- bare Rh(111) facet, reaction MoOCl4 → MoOCl3* + Cl* (dissociative adsorption), 0.99 nm² slab cell: r2SCAN+rVV10 (remark: r2SCAN+rVV10's magnetism here may be an artefact) zero-point correction to the adsorption energy before reaction 0.00 eV, zero-point correction to the reaction energy (from the separated reactants to the product) 0.00 eV
- monoclinic ZrO2 (P21/c), Cl on O's site next to Mg on Zr's site, charge -2, spin 1/2, on the O site with 3 Zr at a mean 2.09 Å, about C1 symmetry, nucleus: Zr with 7 O at 2.05 to 2.29 Å, 3.29 Å from the atom with the most spin: PBEsol on HSE06 geometries (remark: hardly checked against measurements for such a metal; much of the isotropic part may be the PAW potential's error; the isotropic part is numerically unsure by about 3 MHz; the orbital term is left out, and may be large; the isotropic part lacks core polarization) isotropic ⁹¹Zr hyperfine coupling a 6.89 MHz
- unsupported 6-cation-layer HfO2 (001) slab cleaved from the monoclinic P21/c phase, bare 2×1 supercell of 53 Å² with 2 Sm substituting for Hf and 1 O vacancy, dopants in cation layer 2 from the surface: one-shot HSE06 on r2SCAN+rVV10 orbitals and geometries (remark: not checked against measurements; includes a move of the O vacancy to the surface) solution energy (taking up bixbyite Sm2O3 and giving off monoclinic HfO2) 0.399 eV per Sm
- interstitial Si near the interface of HfO2/SiO2 on Si(001), 1.7 Å into the amorphous SiO2 from interface 2, the first interface of SiO2 with HfO2, bonded to 2 O at charge +2, bonded to 3 O + 1 Si at charge 0: DFT-HSE06 (remark: one site in one model; includes a wider rearrangement of the stack; the defect moves or rebonds away from this site; not converged with the cell's size; this method missed its lab check) effective correlation energy U (charge +1) 0.23 eV
- bare (110)-oriented tungsten surface, C atom (bonded to 2 H and 2 C, and to W of the surface) of intact adsorbed tricarbonyl(1,3-cyclohexadiene)ruthenium, adsorption density 0.88 nm⁻²: PBEsol ΔSCF on r2SCAN+rVV10 geometries (remark: not checked against measurements; partly dissociated, with a bond stretched by over 18%) core-level C 1s binding-energy shift (relative to C bonded to 2 H and 2 C in gaseous Ru(chd)(CO)3, after adding the adsorbate-free surface's work function) -0.63 eV
- gas-phase abstraction Ru(cod)(CO)3 + OH → Ru(cyclo[CH2CH2CHCHCH2CHCHCH])(CO)3 + H2O, cod: 1,5-cyclooctadiene: transition-state theory with Eckart tunneling on ωB97M-V//ωB97X-D3(BJ) (remark: not checked against measurements; overstated, as the saddle lies below the reactants) log10 of the reaction probability per collision (100 °C, high-pressure limit) -1.1, log10 of the reaction probability per collision (200 °C, high-pressure limit) -1.7, log10 of the reaction probability per collision (300 °C, high-pressure limit) -2.0, log10 of the reaction probability per collision (400 °C, high-pressure limit) -2.2
- wurtzite AlN with 12.5% Li and 25% Hf on the cation sublattice, stress-free, single Al30Hf12Li6N48 special quasirandom structure, lowest-barrier path found without constraints for polarization reversal in 48 formula units: r2SCAN+rVV10 (remark: not checked against measurements) switching barrier 35.2 meV per formula unit
- ScAl7N8 (Cm), gold interstitial, alloy with an ordered atomic arrangement: r2SCAN with HSE06 band edges (remark: a lower state may be missing; spin-orbit coupling matters here, and is left out; less sure for a partly filled d or f shell; the host's gap may be too narrow) transition level above valence band (+1/-1) 3.94 eV, transition level below conduction band (+1/-1) 1.41 eV
- surface reaction HCOOH_ads → CHOH_ads + O_ads on Ru(10-15) with 8.9 × 10¹⁴ cm⁻² of preadsorbed O, simulation cell of 1.35 nm² in the surface plane: RPBE//rev-vdW-DF2 (remark: the layer rearranges into a higher form than its reference, and a lower one may exist; the barrier may be too high, as the path starts above the reactants' lowest state; the search may have missed a lower arrangement of the layer) reverse activation barrier from the separately adsorbed products 0.42 eV
- amorphous indium gallium oxide with an atomic In:Ga ratio of 3:1, O atom (bonded to 3 In and 1 Ga; 3.09 Å from the defect) at interstitial H (charge +1; as a hydroxyl; nearest metals Ga at 2.4 Å, In at 2.6 Å, In at 2.7 Å, In at 2.9 Å and In at 3.1 Å): LAK on r2SCAN geometries (remark: such values missed their lab check; a learned potential made the glass) quadrupole coupling C_Q of ¹⁷O 1.47 MHz
- parallel bilayer of MoSi2N4 with its upper layer shifted 5/12 of the cell's long diagonal from AbBcBbA AbBcBbA stacking, under a vertical pressure of 1 GPa, sites lettered from the bottom, anions in capitals, AbBcBbA BcCaCcB is at 1/3: r2SCAN+rVV10 (remark: not checked against measurements) energy (enthalpy) relative to AbBcBbA BcCaCcB stacking 8.80 meV per unit cell, interlayer spacing between the facing atomic planes 2.943 Å, electrostatic potential step (vacuum above minus below) 108.9 mV
- HfO2 (amorphous) on WS2 (monolayer), O atom (bonded to 4 Hf at 2.06 to 2.44 Å; 4.2 Å from the defect's centre; 4.1 Å into the amorphous HfO2 from the other interface) at an O vacancy (charge +2; 6.2 Å into the amorphous HfO2 from the interface) in a stack: r2SCAN ΔSCF on HSE06+D3(BJ) geometries (remark: atoms' shifts narrowly missed their lab check; one small model of the interface; includes a wider rearrangement of the stack) core-level O 1s binding-energy shift (relative to the same atom without the defect) 0.86 eV
- the gas-phase dissociation ZrCl4(NCMe)⁻ (rearranged) → ZrCl3(NCMe) + Cl⁻, NCMe: acetonitrile: ωB97M-V//ωB97X-D3(BJ) (remark: not checked against measurements; the ion may have a lower form) dissociation energy at 0 K 2.35 eV
- h-BN (P6_3/mmc), boron on the nitrogen site, at the measured lattice, charge +1, spin 1/2, about C1 symmetry, nucleus: B with 2 N at 1.41 to 1.44 Å and 1 B at 1.83 Å, 1.83 Å from the atom with the most spin: r2SCAN on HSE06 geometries (remark: the state is in doubt; in a test radical the isotropic part was over 25% off the all-electron value) isotropic ¹¹B hyperfine coupling a 125 MHz, axial ¹¹B hyperfine coupling b (A∥ = a + 2b) 17.1 MHz
- Si-O bond breaking by HF2⁻(aq) in SiO2 modeled as a Si(OH)2F-OSi(OH)3 cluster, no additional explicit waters, 1 M etchant, associative pathway: LC-ωPBE-D3(BJ)/SMD//B3LYP-D4 (remark: this method missed its lab check; with so few waters the barrier may be far off) Gibbs energy barrier at 25 °C (largest rise from the reactants or any minimum reached first) 40.1 kJ/mol, log10 of the Eyring rate per bond in s⁻¹ (25 °C, 1 mol/L of etchant) 5.8
- isolated Ti adatom at the A-type step (square microfacet) of Mg(0001): r2SCAN+rVV10 (remark: the adatom is metastable, as it's lower once it enters or rearranges the surface) energy at the step's foot relative to the terrace -0.843 eV